Calculated properties

Formula; Case; Method; Remark; log₁₀ of the reaction probability per gas-surface collision at 300 °C, without blocking by the layer
the reaction CH3CH(CH3)OH* → CH3C(CH3)OH* + H* on Ir(111) precovered with 2.9 PF3 per nm²; 1.03 nm² cell; harmonic transition-state theory on RPBE//rev-vdW-DF2; "any barrier to entering the layer is left out; may be too fast, as any rise to the separated fragments isn't counted"; -11.2
the reaction H2O* → OH* + H* on Ru(0001) precovered with 1.3 dmbd per nm²; 1.59 nm² cell, dmbd: 2,3-dimethylbutadiene; harmonic transition-state theory on r2SCAN+rVV10//rev-vdW-DF2; "the same calculation in rev-vdW-DF2 missed its lab check on clean surfaces' barriers; any barrier to entering the layer is left out"; -1.9
the reaction Rh(EtCp)(chd)* → Rh(cyclo[CH2CHCHCHCHCH])(EtCp)* + H* on Rh(111) precovered with 1.3 (EtCp) per nm²; 1.57 nm² cell, chd: 1,3-cyclohexadiene; harmonic transition-state theory on RPBE//rev-vdW-DF2; "any barrier to entering the layer is left out; may be too fast, as any rise to the separated fragments isn't counted"; -18.3
reaction MoH2(EtCp)2* → MoH2(cyclo[C(CH2CH2)CHCHCHCH])(EtCp)* + H* on Mo(110) precovered with 9.1 H per nm²; 1.75 nm² surface supercell; harmonic transition-state theory on RPBE//rev-vdW-DF2; may be too fast, as any rise to the separated fragments isn't counted; -0.9